DFT results

orthorhombic Au3Yb [Pmmn] | r2SCAN | volume dependence of the magnetic moment, ∂ln m/∂ln V -0.42 | bulk modulus B 100 GPa
orthorhombic Ca2Ir2Mg [Immm] | r2SCAN | volume dependence of the magnetic moment, ∂ln m/∂ln V 4.16 | bulk modulus B 77.6 GPa